Simulation summary

[PBE] O2Si, (100)-oriented film, with a thickness of about 10 Å: CBM depth below vacuum = 3.99 eV
[EAM (force field)] CoNiPd2 in #10: atomic volume = 13.2 Å³ per atom
[PBE] Al2LaO6Y in #155, neutral point defect V_O (6-fold site), 40-atom cell, chemical potentials of the pure elements: formation energy E_f = 6.13 eV
[PBE] rock-salt ZnO in Fm-3m: static dielectric constant κ = 30.2; vs experimental value: ZnO (P63mc): static permittivity = 8.84 (300 K, for longitudinal acoustic mode)
[PBEsol] As3Ga5P2 in #44, (100)-oriented surface, 3.9-Å-thick slab: CBM depth below vacuum = 3.72 eV
[HSE06] wurtzite ZnS in P63mc, (11-20) surface, 3.8 Å film: VBM depth below vacuum = 7.00 eV; vs experimental value: ZnS (phase not stated): ionisation energy = 7.5 eV (photothreshold)
[PBEsol] ZrTiO4 in Pmc21: atomic volume = 18.4 Å³ per atom
[LDA] SnGe2N4 in P21/m: electron band mass = 0.24 m₀
[LDA] BrC2IY2 in #8, freestanding sheet, 1-layer (remark: doubtful): cleavage energy E_cl = 0.18 J/m2
[r2SCAN] Al2IrRhRu2Ti2 in #107: unit-cell parameter a = 4.315 Å, lattice parameter c = 11.98 Å
[r²SCAN+D3(BJ)] SSe3W2 in #12, freestanding sheet, 2-layer-thick film: average nearest-neighbor distance = 2.468 Å, height difference Δz between the highest and lowest atoms = 9.973 Å, average layer-to-layer distance = 6.550 Å
[PBE] Fe2GeSi in #4, (100)-oriented surface, 4.6-Å-thick slab: E_vac − E_F = 4.47 eV
[PBEsol] HfSi2Ta in #166, (11-20)-oriented surface, 7.3-Å-thick slab: density of states within about 0.2 eV of the Fermi energy = 0.541 states/eV per atom
[PBE] MgZnO2 in R-3m, (11-20) surface, 9.0 Å film: VBM depth below vacuum = 4.78 eV
[r2SCAN] Al2InN3 in #156, (11-20)-oriented surface, 8.1-Å-thick slab: VBM depth below vacuum = 5.28 eV
[PBE] CNbTa in #156, (11-20)-oriented surface, 7.8-Å-thick slab: density of states within about 0.2 eV of the Fermi energy = 0.635 states/eV per atom